Calculated properties

Task: estimate the HISS result for a regular Si-Si bond near the SiO2/relaxed Si0.25Ge0.75(001) interface (0.7 Å into the Si0.25Ge0.75 from interface 2, at a site bonded to 2 Ge + 1 O + 1 Si, Fermi level at the VBM of Si0.25Ge0.75) (remark: one site in one model; not checked against measurements).
Answer: E_form in charge state q = 0, referenced to the as-built neutral configuration 0.00 eV

Task: estimate the HISS result for a regular Zn atom (as a self-trapping site) near the interface of amorphous HfO2 on amorphous InGaZn4O7 (6.8 Å into the amorphous InGaZn4O7 from interface 1, at a site bonded to 4 O, Fermi level at the VBM of amorphous InGaZn4O7) (remark: one site in one model; not checked against measurements).
Answer: E_form in charge state q = 0, referenced to the as-built neutral configuration 0.00 eV

Q: What does HSE06 give for a regular Si atom (as a self-trapping site) near the interface of HfO2/SiO2 on Si(001) (model 2) (0.5 Å into the amorphous HfO2 from interface 2, the first interface of SiO2 with HfO2, at a site bonded to 4 O, Fermi level at the VBM of Si) (remark: one site in one model; not checked against measurements)?
A: The E_form in charge state q = 0, referenced to the as-built neutral configuration is 0.00 eV.

Q: What does HSE06 give for a regular Si atom (as a self-trapping site) near the interface of nitrided SiO2 on Si(001) (2.8 Å into the amorphous SiO2 from interface 1, at a site bonded to 2 N + 2 O, Fermi level at the VBM of Si) (remark: one site in one model; not checked against measurements)?
A: The E_form in charge state q = 0, referenced to the as-built neutral configuration is 0.00 eV.

Task: estimate the HISS result for a regular N atom (as a self-trapping site) near the interface of SiO2 on Si3N4 (3.1 Å into the amorphous Si3N4 from interface 1, at a site bonded to 3 Si, Fermi level at the VBM of amorphous Si3N4) (remark: one site in one model; not checked against measurements).
Answer: E_form in charge state q = 0, referenced to the as-built neutral configuration 0.01 eV, E_form in charge state q = -1, referenced to the as-built neutral configuration 3.92 eV and E_form in charge state q = -2, referenced to the as-built neutral configuration 8.43 eV